Simulation summary

| Crystal | Space group | Case | experimental value | Theory | Remark | E_f [eV per atom] |
|---|---|---|---|---|---|---|
| americium(III) chloride | P6_3/m | - | formation enthalpy -977.8 kJ/mol, or -2.534 eV/atom (298.15 K) | GAM | doubtful: it includes the strain energy of another functional's geometry | -1.66 |
| Mo2SSeTe2 | C2/m | two-dimensional structure, 1-layer | - | r2SCAN+D3(BJ) | - | -0.46 |
| CaLaPd2As2 | P-3m1 | - | - | DFT-HSE06 | doubtful: it includes the strain energy of another functional's geometry | -1.32 |
| Ag2HgGeTe2S2 | C2 | - | - | PET-OMAD-S (machine-learned potential) | - | -0.12 |
| Sc3Rh | Pnma | - | - | SG4 | doubtful: it includes the strain energy of another functional's geometry | -0.49 |
| α-VIr | Cmmm | - | - | PET-OMat-S (machine-learned potential) | - | -0.52 |
| Pb3SnSe3Te | P4mm | - | - | SOGGA | doubtful: it includes the strain energy of another functional's geometry | -0.43 |
| FrK2Au3Bi2 | R-3m | - | - | DFT-HSE06 | - | -0.42 |
| TiV5Pt2 | P-4m2 | - | - | r2SCAN+rVV10 | - | -0.53 |
| ScAuGa | P6_3/mmc | - | - | PET-OMat-S (machine-learned potential) | - | -0.73 |
| Y4Zr2As5P | Cm | - | - | DFT-r2SCAN | - | -1.68 |
| beta-cristobalite silica | I-42d | - | SiO2 (phase not stated): formation enthalpy -908.3 kJ/mol (298 K) | DFT-r2SCAN | - | -3.05 |
| KFeAs | P4/nmm | - | - | DFT-PBEsol | - | -0.25 |
| tin(II) bromide | P6_3/m | - | SnBr2 (Pnma): formation enthalpy -0.919 eV/atom (single crystal, 298 K) | DFT-r2SCAN | - | -0.95 |
| TiNb2CN2 | I4/mmm | - | - | DFT-PBEsol | - | -1.19 |
| AgTeCl6 | Fm-3m | - | - | PET-MAD-S 1.6 (machine-learned potential) | - | -0.57 |